compound; case; theory; average combined charge of the outer solvating waters in the intrinsic atomic orbital scheme [e]
molecule of C₂H₃N in an aqueous environment; "singlet; ligand, in any protonation state: acetonitrile"; ωB97M-V/SMD//B3LYP-D4 with 12 explicit outer waters; -0.06